Task: estimate the r²SCAN+rVV10 result for AlGaNa₂O₄ (Pc).
Answer: energy of formation -2.46 eV/atom

Q: What does r²SCAN+rVV10 give for Si₂O₇B₂ (Cm)?
A: The energy of formation is -2.77 eV/atom.